With r²SCAN, we obtain for HfRh2Zn (Fm-3m) a ⟨ε_2^inter⟩ (λ = 800–2500 nm) of 44.4, a ⟨σ_abs⟩/V over the 700–1350 nm band for a small sphere in H₂O of 4.2 μm² per μm³ and a ⟨σ_abs⟩/V over the 400–700 nm band for a small sphere in H₂O of 15.7 μm² per μm³.
With r²SCAN, we obtain for Lu2ZrS4 (Cmmm) a ⟨ε_2^inter⟩ (λ = 800–2500 nm) of 3.5, a ⟨σ_abs⟩/V over the 700–1350 nm band for a small sphere in H₂O of 23.4 μm² per μm³ and a ⟨σ_abs⟩/V over the 400–700 nm band for a small sphere in H₂O of 12.4 μm² per μm³.
With r²SCAN, we obtain for Ca5Ga3 (I4/mcm) a ⟨ε_2^inter⟩ (λ = 800–2500 nm) of 25.8, a ⟨σ_abs⟩/V over the 700–1350 nm band for a small sphere in H₂O of 7.6 μm² per μm³ and a ⟨σ_abs⟩/V over the 400–700 nm band for a small sphere in H₂O of 35.2 μm² per μm³.
Calculations on MnIrGa (I-4m2) with r²SCAN yield a ⟨ε_2^inter⟩ (λ = 800–2500 nm) of 30.5, a ⟨σ_abs⟩/V over the 700–1350 nm band for a small sphere in H₂O of 3.5 μm² per μm³ and a ⟨σ_abs⟩/V over the 400–700 nm band for a small sphere in H₂O of 11.4 μm² per μm³.
Calculations on CaNiCu4 (P-6m2) with r²SCAN yield a ⟨ε_2^inter⟩ (λ = 800–2500 nm) of 35.9, a ⟨σ_abs⟩/V over the 700–1350 nm band for a small sphere in H₂O of 5.4 μm² per μm³ and a ⟨σ_abs⟩/V over the 400–700 nm band for a small sphere in H₂O of 20.0 μm² per μm³.
With r²SCAN, we obtain for ScIr3B2 (P6/mmm) a ⟨ε_2^inter⟩ (λ = 800–2500 nm) of 13.5, a ⟨σ_abs⟩/V over the 700–1350 nm band for a small sphere in H₂O of 3.7 μm² per μm³ and a ⟨σ_abs⟩/V over the 400–700 nm band for a small sphere in H₂O of 10.4 μm² per μm³.
With r²SCAN, we obtain for Sr2CaPd2 (R-3) a ⟨ε_2^inter⟩ (λ = 800–2500 nm) of 31.0, a ⟨σ_abs⟩/V over the 700–1350 nm band for a small sphere in H₂O of 7.6 μm² per μm³ and a ⟨σ_abs⟩/V over the 400–700 nm band for a small sphere in H₂O of 31.2 μm² per μm³.
Calculations on TaPd2 (Immm) with r²SCAN yield a ⟨ε_2^inter⟩ (λ = 800–2500 nm) of 21.9, a ⟨σ_abs⟩/V over the 700–1350 nm band for a small sphere in H₂O of 5.4 μm² per μm³ and a ⟨σ_abs⟩/V over the 400–700 nm band for a small sphere in H₂O of 11.1 μm² per μm³.